Calculated properties

wurtzite GaN, nitrogen self-interstitial next to germanium replacing gallium (N<sub>i</sub>–Ge<sub>Ga</sub>), charge 0, Cs symmetry, local vibrational mode: the 5th highest of 5, in a phonon gap; r²SCAN (remark: its lab check passed, but had no case like this); harmonic wavenumber 372 cm⁻¹; ν̃_harm (¹⁴N → ¹⁵N at the defect's N) 368 cm⁻¹
α-quartz SiO<sub>2</sub>, sulfur replacing oxygen next to phosphorus replacing silicon (S<sub>O</sub>–P<sub>Si</sub>), charge -1, C1 symmetry, local vibrational mode: the 2nd highest of 2 found about its light atoms, mostly of atoms other than the defect's P, in a phonon gap; r²SCAN (remark: its lab check passed, but had no case like this; further local modes may be missing); harmonic wavenumber 919 cm⁻¹
zincblende Si<sub>0.5</sub>Ge<sub>0.5</sub> in F-43m, hydrogen in an interstitial position next to gallium replacing silicon (H<sub>i</sub>–Ga<sub>Si</sub>), an ordered alloy, charge 0, Cs symmetry, further mode above the host's phonon bands: the only one, largest on a Si with 4 Ge as neighbours; r²SCAN; harmonic wavenumber 431 cm⁻¹
ferroelectric orthorhombic HfO<sub>2</sub>, hydrogen in an interstitial position (H<sub>i</sub>), charge +1, C1 symmetry, local vibrational mode: the 3rd highest of 3, a bend or wag of H across its bond to O; r²SCAN (remark: may lie within the host's longitudinal optical band); harmonic wavenumber 821 cm⁻¹; ω<sub>harm</sub> (¹⁶O→¹⁸O, one O at 0.97 Å from defect H) 819 cm⁻¹
β-Si3N4 in P63/m, C on Si's site next to Ge on Si's site, charge +1, C1 symmetry, local vibrational mode: the 2nd highest of 2; RPBE at r2SCAN's lattice; harmonic wavenumber 1229 cm⁻¹
zinc-blende ZnSe in F-43m, N on Se's site next to interstitial H, charge 0, C3v symmetry, local vibrational mode: the highest of 4, mainly a stretch of N-H; RPBE at r2SCAN's lattice; harmonic wavenumber for a supercell of 64 lattice sites with single-k-point sampling 3320 cm⁻¹
hydroxylated α-Al<sub>2</sub>O<sub>3</sub>(0001) (15.3 bridging OH/nm²), band of the Al-O stretch of OH bonded to two Al (one mode per cell) at the reacting site after the step O-H* + MoF6 → O-MoF5* + HF, supercell cross-section 1.4 nm²; rev-vdW-DF2 (remark: such values missed their lab check in r2SCAN+rVV10; the product may have lower forms; less sure, as it couples to atoms that were held); harmonic wavenumber 691 cm⁻¹
H-passivated Si(111) surface with one H bonded to each top-layer Si, band of the rock of CH3 bonded to C (mixed with the C-C stretch of CH3 bonded to C; the higher in wavenumber of 2 such; 3 modes per cell) at the reacting site after the step Si-H* + Hf(NEtMe)4 → Si-Hf(NEtMe)3* + HNEtMe, supercell cross-section 1.2 nm²; r2SCAN+rVV10 (remark: the product may have lower forms); harmonic freq. (intensity-weighted avg.) 1071 cm⁻¹
AlN(0001) with Al on-top site coverages θ(OH) = 0.75 and θ(H<sub>2</sub>O) = 0.25, band of the O-H stretch of hydrogen-bonded OH2 bonded to Al (the 2nd highest in wavenumber of 6 such; one mode per cell), supercell cross-section 1.0 nm²; r2SCAN+rVV10 (remark: the slab has an unscreened polarization field; noisy force constants); harmonic wavenumber 3060 cm⁻¹; harmonic wavenumber after deuteration (H → D) 2233 cm⁻¹
bare Ru(0001), band of the in-plane vibration of H bonded to three Ru (the lower in wavenumber of 2 such; one mode per cell) at the reacting site after the step aniline → NHPh* + H* (aniline dissociates at a bond to H), 1.0 nm² cell; r2SCAN+rVV10 (remark: such values missed their lab check in r2SCAN+rVV10; the product may have lower forms); harmonic wavenumber 767 cm⁻¹; harmonic wavenumber after deuteration (H → D) 543 cm⁻¹
zincblende GaAs, hydrogen in an interstitial position next to silicon replacing gallium (H<sub>i</sub>–Si<sub>Ga</sub>), charge 0, C3v symmetry, local vibrational mode: the highest of 3, mainly a stretch of Si-H; r²SCAN; harmonic wavenumber 1908 cm⁻¹; harmonic wavenumber for a supercell of 64 lattice sites with single-k-point sampling 1927 cm⁻¹; harmonic LVM frequency ω after D-for-H substitution at the defect 1369 cm⁻¹; harmonic LVM frequency ω with ³⁰Si instead of ²⁸Si as the defect Si atom 1907 cm⁻¹
c-In<sub>2</sub>O<sub>3</sub>, carbon replacing oxygen next to aluminum replacing indium (C<sub>O</sub>–Al<sub>In</sub>), charge +2, C1 symmetry, local vibrational mode: the highest of 7; HSE06 at r2SCAN's lattice (remark: its lab check passed, but had no case like this; the structure may be metastable in r2SCAN); harmonic wavenumber 1442 cm⁻¹